Computed values

GaAlP2 [Pmc21], (010) surface, 20.0 Å film
functional: PBEsol
ionization potential (IP): 5.4 eV

orthorhombic AlAs [Imm2], neutral missing As atom (v_As), under -1.6% of biaxial strain in the (110) plane, 32-atom cell, Al-rich
functional: PBE
remark: doubtful: it includes the strain energy of another functional's geometry
E_form: 2.6 eV

benitoite-type BaTiSi₃O₉
functional: r²SCAN
lattice constant a: 6.654 angstrom
unit-cell parameter c: 9.808 angstrom
experiment: a = 6.61, c = 9.72 Å (benitoite)

hcp Mn [P63/mmc], (0001) surface, 8.0 Å film
functional: LDA
remark: doubtful
workfunction: 5.1 eV
experiment: Mn (I-43m): work function = 4.1 eV (photoelectric)

rock-salt LaP, Ca on the La site (Ca_La), 1 in 16
functional: PBEsol
substitution energy E_sub: 1.5 eV

rhombohedral Hf₂Zr₂N₃ (112̄0) surface [R3m], 4.8 Å film
functional: r²SCAN
remark: doubtful: it includes the strain energy of another functional's geometry
surface energy per unit area: 2.5 J/m2

monoclinic In₂SbBi [P2₁/m]
functional: PBEsol
density of electronic states g(E) within roughly 0.2 eV on either side of the Fermi level: 0.274 states/eV per atom

monoclinic SnGe₂Si₃N₈ [Pm], neutral missing N atom (v_N) (site 5 of 8), 28-atom cell
functional: PBEsol
avg. 1NN radial relaxation around the defect (+ outward, − inward): -0.060 angstrom
max. displacement of host atoms: 0.083 angstrom

orthorhombic SnSi₅ (010) surface [Imm2], 5.9 Å film, hydrogen-capped
functional: WC
ionization potential (IP): 4.3 eV

CdI2-type FeI₂
functional: rev-vdW-DF2
lattice constant a: 3.958 angstrom
unit-cell parameter c: 6.630 angstrom
experiment: a = 4.04, c = 6.74 Å (CdI2 type)

orthorhombic LaCeNi₅Cu₅ [Amm2]
functional: PBE
cell volume per atom: 15 Å3/atom

rhombohedral Sc₂ZnSnO₆ [R3], N on the O site (N_O) (site 2 of 2), 8.33% N
functional: PBEsol
net μ_spin per cell: 1 μ_B

orthorhombic SnHf₂O₆ [C222]
functional: PBEsol
lattice constant a: 6.112 angstrom
lattice parameter b: 10.64 angstrom
unit-cell parameter c: 6.723 angstrom
density: 4.343 g cm⁻³
mean nearest-neighbour distance: 1.936 angstrom
average distance from Sn to its 4 nearest neighbors: 1.930 angstrom

monoclinic Pt₄SSe₇ [Pm], sheet, 1 layer
functional: PBE+D3(BJ)
mean nearest-neighbour distance: 2.477 angstrom
thickness between the outermost atoms: 2.688 angstrom
lattice constant a: 6.381 angstrom
lattice parameter b: 7.368 angstrom

monoclinic TaTiW₂ [P2/m], Bi on the W site (Bi_W), 12.5% Bi
functional: PBEsol
density of electronic states g(E) within roughly 0.4 eV on either side of the Fermi level: 0.916 states/eV per atom

Si
functional: HSE06
computed energy band gap: 1.2 eV
experiment: band gap = 1.12 eV (adamantine, 300 K)

hexagonal IrCuAl₂ [P6₃mc]
functional: PET-OMat-S (machine-learned potential)
Voigt–Reuss–Hill shear modulus: 47.14 GPa
E_Hill: 127.5 GPa
elastic stiffness c11: 234.1 GPa
elastic stiffness c12: 104.1 GPa
elastic stiffness c13: 106.2 GPa
elastic stiffness c33: 193.7 GPa

monoclinic Ga₄N₃Cl₃ [Cm]
functional: LDA
me*: 0.28 m_0

o-HfO₂ (100) surface [Pca2₁], 10.4 Å film
functional: PBE
ionization potential (IP): 7.1 eV

HfTiN2 [Pmmn], (010) surface, 6.6 Å film
functional: PBEsol
surface energy per unit area: 1.6 J/m2

tetragonal CuIn₂PS₂ [I4̄m2]
functional: PET-MAD-S 1.6 (machine-learned potential)
cell volume per atom: 23 Å3/atom

orthorhombic PtPdGe₂ [Pmn2₁]
functional: r²SCAN
remark: doubtful: it includes the strain energy of another functional's geometry
formation energy from the elements: -0.5 eV per atom

rhombohedral Li₂BiNbO₆ [R3̄]
functional: PBE
lattice constant a: 5.266 angstrom
unit-cell parameter c: 14.45 angstrom
density: 5.909 g cm⁻³
mean nearest-neighbour distance: 1.987 angstrom
separation of the closest pair of atoms: 1.968 angstrom

LaRu2P2 [I4/mmm], (101) surface, 7.5 Å film
functional: r²SCAN
remark: doubtful: it includes the strain energy of another functional's geometry
surface energy per unit area: 1.6 J/m2